Calculated properties

Li2TiCl6 (lithium titanium chloride) (P-31m)
functional: r2SCAN+D3(BJ)
hole conductivity effective mass (directional harmonic mean): 1.371 m0

KCdCO3Cl (P-6m2)
functional: SCAN
remark: doubtful
hole conductivity effective mass (directional harmonic mean): 5.080 m0

Cs2PbF2Br4 (I4/mmm)
functional: PBEsol
remark: doubtful
hole conductivity effective mass (directional harmonic mean): 0.995 m0

R-phase BiFeO3
functional: r2SCAN+rVV10
remark: doubtful
hole conductivity effective mass (directional harmonic mean): 1.519 m0